First-principles data

Compound	Case	Functional	Remark	Calculated electronic gap of the cell at k = 0 before the gas molecule enters [eV]	Calculated reactant-state energy gap of the cell at the Gamma point (molecule alongside) [eV]
non-crystalline Nb₂O₅	reaction Nb-O + CH3OH → Nb-OCH3 + H-O of one molecule with one Nb-O bond, for one 3.39 Å Nb–O bond chosen for its low-energy transition state, attacked Nb coordinated by 5 O, leaving O by 2 Nb, Nb–O–Nb angles 113° and 134° to that bond	PBE0-D3(BJ) on r²SCAN+rVV10 geometries	a learned potential made the glass	5.04	4.94